Calculations on CuAl2-type Ta₂Ni with optPBE-vdW yield a near-Fermi-level density of states (DOS, window half-width ≈ 0.4 eV) of 0.943 states/eV per atom.

With DFT-LDA, we obtain for a slab model of the (100) surface of SrPdZnSn₂ (≈9-Å-thick layer with the outermost Pd substituted by Ni, indices in the ordered crystal's lattice basis) a near-Fermi-level density of states (DOS, window half-width ≈ 0.2 eV) of 0.541 states/eV per atom.

Calculations on tetragonal CaMgPt₂Al (I4̄m2, no. 119) with rev-vdW-DF2 (remark: doubtful: it includes the strain energy of another functional's geometry) yield a formation energy per atom of -0.87 eV/atom.

Calculations on tetragonal Sc₄RuZn (P4/mmm, no. 123) with GGA-PBEsol yield a formation energy per atom of -0.32 eV/atom.

With HSE, we obtain for Sc3Pd2Zn (P4/mmm) a near-Fermi-level density of states (DOS, window half-width ≈ 0.2 eV) of 0.433 states/eV per atom.

With HSE, we obtain for the point defect Hf_Y (8-fold site) in orthorhombic Y₃TaO₇ (Cmcm, no. 63) (substituted fraction x = 1/12) a calculated maximum gap around the Fermi energy of 3.293 eV, a calculated HOMO-LUMO energy gap ΔEHL of 1.547 eV, a total spin magnetic moment of the cell of 1 Bohr magnetons and a maximum atom-resolved spin moment of 0.387 Bohr magnetons.

Calculations on pyrite-type CdSe2 (Pa-3) with GGA-PBEsol (remark: doubtful) yield a relative permittivity εr (electronic contribution, averaged over directions) of 12.15 and a polarization-averaged long-wavelength refractive index of 3.485.

With GGA-PBEsol, we obtain for the point defect Te_Sc[0] (next to 3 As and 3 Te) in hexagonal Sc₃As₂Te (P6₃/mmc, no. 194) (48-atom cell, chemical potentials of the pure elements) an E_form of 4.77 eV.

Calculations on a (0001)-oriented surface of trigonal EuCd₂Sb₂ (P3̄m1, no. 164) (film thickness 14.9 Å) with PBEsol+SOC yield a surface energy per unit area of 0.43 J m-2.

Calculations on As substituting for Te (site 1 of 2) in CdZn3S2Te2 (P3m1) (1 in 8) with GGA-PBEsol yield a substitutional energy of 0.85 eV.

With r²SCAN, we obtain for the point defect Va_O[0] in A-site-ordered perovskite YV₄Cu₃O₁₂ (40-atom host supercell) a near-Fermi-level density of states (DOS, window half-width ≈ 0.4 eV) of 0.315 states/eV per atom, a spin polarization around the Fermi energy of 99.19 %, a total spin magnetic moment of the cell of 6 Bohr magnetons and a maximum atom-resolved spin moment of 1.046 Bohr magnetons.

Calculations on monoclinic HfZr₂Cr₂N₅ (C2/m, no. 12) with GGA-PBEsol yield a formation energy per atom of -1.31 eV/atom.

With GGA-PBEsol, we obtain for L10 TiRh a calculated energy gap of 0.00 eV. In experiments on TiRh (phase not stated), the band gap is 0 eV (a metal, no gap).

With r²SCAN, we obtain for the point defect Lu_Sr in trigonal SrMoF₆ (P312, no. 149) (substituted fraction x = 1/6) a lattice parameter a of 5.375 Å, a length of lattice vector c of 5.273 Å, a mean dopant–neighbour distance over the 6 closest atoms of 2.141 Å and a volume change per atom of -2.168 %.

With HSE, we obtain for a neutral Sc vacancy (next to 2 As, 3 Bi and 1 Sb) in Sc4AsSbBi2 (P2/m) (32-atom cell, from the pure elements) (remark: doubtful: it includes the strain energy of another functional's geometry) an E_form of 3.81 eV.

Calculations on tetragonal Cs₂TeI₄ (I4/mmm, no. 139) with HSE yield a calculated maximum gap around the Fermi energy of 2.423 eV and a calculated HOMO-LUMO energy gap ΔEHL of 2.423 eV.

Calculations on the point defect Sᵢ[0] in monoclinic InCoTiS₃ (P2₁/m, no. 11) (36-atom host supercell) with GGA-PBEsol yield a near-Fermi-level density of states (DOS, window half-width ≈ 0.4 eV) of 0.533 states/eV per atom, a spin polarization around the Fermi energy of -3.44 %, a total spin magnetic moment of the cell of 1.688 Bohr magnetons and a maximum atom-resolved spin moment of 0.699 Bohr magnetons.

With HSE, we obtain for rhombohedral Y₃In₃ZrTe₈ (R3̄m, no. 166) a formation energy per atom of -1.14 eV/atom.

Calculations on orthorhombic Nb₂IrPdSi₂ (Pmc2₁, no. 26) with MACE-MPA-0 (machine-learned potential) yield a bulk modulus B0 of 226 GPa.

Calculations on the point defect Hg_Zn (site 3 of 3) in monoclinic MgCd₂Zn₃Te₆ (Pm, no. 6) (substituted fraction x = 1/12) with SevenNet-0 (machine-learned potential) yield a substitutional energy of 0.59 eV.

With AM05, we obtain for a Zn substitutional on B (next to 1 F and 3 O) in BiB2O4F (P32) (substitution level 1/6) a total spin magnetic moment of the cell of 1 Bohr magnetons and a maximum atom-resolved spin moment of 0.472 Bohr magnetons.

Calculations on Al3GaSe6 (Cm) with PBEsol+D3(BJ) yield a hole conductivity effective mass (directional harmonic mean) of 0.533 m_0.

With r²SCAN, we obtain for a (001)-oriented surface of tetragonal Ti₂Nb (I4/mmm, no. 139) (film thickness 8.7 Å) a surface energy per unit area of 1.68 J m-2.

With GGA-PBEsol, we obtain for the point defect Vac_Al[0] (7-fold site) in monoclinic Ca₂Al₃Si₄ (P2₁, no. 4) (36-atom host supercell) a near-Fermi-level density of states (DOS, window half-width ≈ 0.4 eV) of 0.351 states/eV per atom.

With HSE, we obtain for a (010)-oriented surface of monoclinic Ca₂Rh₂Sb (C2/c, no. 15) (film thickness 11.3 Å) a calculated energy gap of 0.00 eV.

With LAK, we obtain for Sn substituting for Bi (site 2 of 3) in Bi2Te (P-3m1) (1 in 24) a calculated HOMO-LUMO energy gap ΔEHL of 0.000 eV.

With BEEF-vdW, we obtain for a slab model of the (101̄0) surface of RuZn₂Si (≈10-Å-thick layer with the outermost Ru substituted by Rh, indices in the ordered crystal's lattice basis) (remark: doubtful) a near-Fermi-level density of states (DOS, window half-width ≈ 0.2 eV) of 0.326 states/eV per atom.

Calculations on a (112̄0)-oriented surface of rhombohedral Rb₂K₂BeAs₂ (R3̄m, no. 166) (film thickness 14.2 Å) with WC yield an electron affinity (EA) of 2.48 eV.

Calculations on rhombohedral CuMnNiGeO₆ (R3, no. 146) with optPBE-vdW (remark: not the ground state) yield a near-Fermi-level density of states (DOS, window half-width ≈ 0.4 eV) of 0.537 states/eV per atom, a spin polarization around the Fermi energy of 19.00 % and a maximum atom-resolved spin moment of 2.613 Bohr magnetons.

With HSE06+D3(BJ), we obtain for trigonal Pt₅S₈Se₂ (P3̄m1, no. 164) (remark: doubtful: it relaxed to a cell whose proportions differ from the given one's by over 8%) a calculated maximum gap around the Fermi energy of 0.329 eV and a calculated HOMO-LUMO energy gap ΔEHL of 0.329 eV.

Calculations on the point defect Cl_Si (site 1 of 3) in orthorhombic BaSi₂ (dopant: Cl, 3.12%) with r2SCAN+D4 yield a calculated maximum gap around the Fermi energy of 0.532 eV and a calculated HOMO-LUMO energy gap ΔEHL of 0.532 eV. As measured, undoped BaSi2 (orthorhombic, BaSi2 type, Pnma) has a band gap of 1.3 eV (300 K, indirect; one of two listed values).

With HSE, we obtain for a (101̄1)-oriented surface of rhombohedral Ir₂Cu₃ (R3̄m, no. 166) (film thickness 4.6 Å) (remark: doubtful: it includes the strain energy of another functional's geometry) a surface energy per unit area of 2.24 J m-2.